DFT results

HfZrO₄ (Pc), Ti_Hf-Al_Zr, polar orthorhombic phase, Hf and Zr in alternate (001) planes, charge -2, spin 1/2, about C1 symmetry, nucleus: O with 1 Ti at 2.03 Å, 1 Zr at 2.06 Å and 1 Hf at 2.11 Å, 2.03 Å from the atom with the most spin by DD-PBE0 on HSE06 geometries → isotropic ¹⁷O hyperfine coupling a 4.22 MHz, axial ¹⁷O hyperfine coupling b (A∥ = a + 2b) -1.72 MHz, quadrupole coupling eQVzz/h of ¹⁷O 1.76 MHz, net spin on the atom (in its Voronoi cell) 0.011 electrons
amorphous indium gallium oxide with an atomic In:Ga ratio of 1:2, O atom (bonded to 2 Ga; 3.14 Å from the defect) at interstitial H (charge -1; as a hydroxyl; nearest metals Ga at 2.4 Å, In at 2.7 Å, Ga at 2.8 Å, Ga at 3.1 Å and Ga at 3.2 Å) by r2SCAN (remark: not checked against measurements; a learned potential made the glass; metals trap two of the electrons, and in HSE06 such forms are almost never as stable as charge +1; includes a lasting rearrangement of the glass; without the cell's charged background, about 0.2 eV higher per unit of positive charge; with the core hole its sign may differ) → initial-state O 1s binding-energy shift (relative to its element's mean in the defect-free film) -0.94 eV, initial-state O 1s binding-energy shift (relative to the same atom without the defect) -0.12 eV
F–Si(100)(2×1) with one Si–F bond per dimer atom, N atom (in C8H24N4Ta; bonded to 2 C and Ta; N-C 1.44 to 1.45 Å, N-Ta 2.04 Å; one of 2 alike) of reacted Ta(NMe2)5 (split into C8H24FN4Ta (with F from the slab, with no bond to the surface) and C2H6N (on Si)), coverage = 0.85/nm2 by r²SCAN on r²SCAN+rVV10 geometries (remark: other products may be lower) → Bader charge of N (ground state) -1.24 e, Bader charge of N (with the core hole, counting its charge) -1.19 e, adsorbate's gain of Bader electrons with the core hole (which overstates the charge transfer) 0.12
buckled-dimer Si₀.₅Ge₀.₅(100)p(2×2) surface without adsorbates, surface Ge atom (bonded to 2 Ge and Si, and to C of the adsorbate; 0.4 Å below the adsorbate-free surface's top heavy atom) beside reacted InMe3 (split into CH3In (on Ge and Si), CH3 (on Ge) and CH3 (on Si)), coverage = 0.82/nm2 by r²SCAN+rVV10 (remark: one random arrangement of the alloy; other products may be lower) → bond length Ge-Ge 2.46 Å, bond length Ge-Si 2.46 Å, bond length Ge-C (to the adsorbate) 1.97 Å
otherwise H-covered diamond(001)-2×1, reaction H(g) + NH2* → NH* + H2(g) (abstraction by a radical) at a surface C atom, H* on an C next to the site, 1.01 nm² cell by ωB97M-V//r²SCAN+rVV10 (remark: not checked against measurements) → adsorption energy before reaction (negative if bound) 0.05 eV, reaction energy (from the separated reactants to the separated products) -0.15 eV, reaction energy (from the separated reactants to the adsorbed products, before desorption) -0.22 eV, desorption energy of the gaseous product 0.07 eV
reaction CHCHCCHCHCHO* + O* → CHCHCCHCHCO* + OH* on the Rh(100) surface by RPBE//rev-vdW-DF2 → activation barrier from the separately adsorbed reactants 1.00 eV
oxygen vacancy in amorphous indium–gallium–zinc oxide (In:Ga:Zn atomic ratio 1:3:6), average over sites by HISS + transition-state theory with r²SCAN prefactors (remark: a learned potential made the glass; not checked against measurements) → log10 of the lowest-barrier hop's rate per second (charge +2, the vacancy moves, at 100 °C) 1.6, log10 of the lowest-barrier hop's rate per second (charge +2, the vacancy moves, at 250 °C) 4.9, log10 of the lowest-barrier hop's rate per second (charge +2, the vacancy moves, at 400 °C) 6.7
α-AlF₃(01-12), six-coordinated site, reaction Al(C2H5)* + 2 F* → Al vacancy + AlF2(C2H5)(g) at a top Al atom (originally bonded to 6 F), cell area 1.92 nm² by RPBE//r²SCAN+rVV10 (remark: not checked against measurements) → desorption energy of the etch product 2.84 eV